Calculated properties

Q: What does PBEsol give for a neutral Sc vacancy defect (site 1 of 2) in YSc2InN4 (I-4m2) (32-atom cell) (remark: doubtful: the moment doesn't fit the electron count, so bands are partly filled on this k-mesh)?
A: The net spin moment of the cell is 1.407 μB and the largest spin moment on one atom is 0.131 μB.

Q: What does PBEsol give for Mg2GeSiN4 (Pc)?
A: The hole mass (harmonic mean over directions) is 1.641 m_e.